Simulation summary

Task: estimate the PBEsol on r²SCAN geometries result for the point defect Nb_Ni in NiSi (nickel monosilicide) (Pnma) (chemical potentials bounded by the elemental phases or spontaneous vacancy formation, competing compounds not considered) (remark: not checked against measurements).
Answer: Nb impurity formation energy in the Ni-rich limit, referenced to bulk Nb 2.02 eV and Nb impurity formation energy in the Si-rich limit, referenced to bulk Nb 0.84 eV

Q: What does HSE06 on r²SCAN geometries give for an added W atom in a-In₂O₃ (+6 charge state, Fermi level at the middle of the gap, averaged over supercells using the most stable site in each) (remark: not checked against measurements; a learned potential made the glass)?
A: The solution energy with a gas-phase W atom as reference is -16.79 eV.

Task: estimate the RPBE on rescaled r²SCAN geometries result for Br at a vacancy trap on the N sublattice of TaN (tantalum mononitride) (P6̄2m) (Br coordination: 5 Ta + 6 N, vacancy E_f included, Br ref.: HBr with H₂ evolved, N ref.: pure element) (remark: not checked against measurements).
Answer: solution energy E_sol excluding zero-point energy 9.16 eV and impurity solution energy after r2SCAN zero-point correction 9.19 eV

Q: What does PBEsol on r²SCAN geometries give for Ga on N's site in NbN (P-6m2) (rich limits set by the pure elements or spontaneous vacancies, ignoring other compounds) (remark: not checked against measurements)?
A: The Ga impurity formation energy in the Nb-rich limit, referenced to bulk Ga is 5.02 eV and the Ga impurity formation energy in the N-rich limit, referenced to bulk Ga is 7.68 eV.